First-principles data

Within r2SCAN, Ta₃SiC₂ (P6₃/mmc) is found to have an intensity reflection coefficient at 450 nm of 58 %, an intensity reflection coefficient at 550 nm of 56 %, an intensity reflection coefficient at 633 nm of 59 % and an intensity reflection coefficient at 650 nm of 59 %.
ordered In₀.₂Ga₀.₄Al₀.₄ (C2/m) was studied in r2SCAN, where its intensity reflection coefficient at 450 nm equals 80 %, its intensity reflection coefficient at 550 nm equals 79 %, its intensity reflection coefficient at 633 nm equals 78 % and its intensity reflection coefficient at 650 nm equals 78 %.
Ti4RhIr3 (I4/mmm) was studied in r2SCAN, where its intensity reflection coefficient at 450 nm equals 53 %, its intensity reflection coefficient at 550 nm equals 55 %, its intensity reflection coefficient at 633 nm equals 54 % and its intensity reflection coefficient at 650 nm equals 53 %.
Within r2SCAN, AlIrRuFe (F4̄3m) is found to have an intensity reflection coefficient at 450 nm of 62 %, an intensity reflection coefficient at 550 nm of 55 %, an intensity reflection coefficient at 633 nm of 54 % and an intensity reflection coefficient at 650 nm of 53 %.
Within r2SCAN, Al₂Pd₃NiHf₂ (P3m1) is found to have an intensity reflection coefficient at 450 nm of 45 %, an intensity reflection coefficient at 550 nm of 39 %, an intensity reflection coefficient at 633 nm of 35 % and an intensity reflection coefficient at 650 nm of 37 %.
Ru₂HfSc₂ (Cmmm) was studied in r2SCAN, where its intensity reflection coefficient at 450 nm equals 41 %, its intensity reflection coefficient at 550 nm equals 49 %, its intensity reflection coefficient at 633 nm equals 55 % and its intensity reflection coefficient at 650 nm equals 56 %.
Within r2SCAN, Zn₂Rh₄MgSi (P4/mmm) is found to have an intensity reflection coefficient at 450 nm of 50 %, an intensity reflection coefficient at 550 nm of 53 %, an intensity reflection coefficient at 633 nm of 50 % and an intensity reflection coefficient at 650 nm of 50 %.
Rh2PtZn3 (P4/mmm) was studied in r2SCAN, where its intensity reflection coefficient at 450 nm equals 53 %, its intensity reflection coefficient at 550 nm equals 56 %, its intensity reflection coefficient at 633 nm equals 55 % and its intensity reflection coefficient at 650 nm equals 55 %.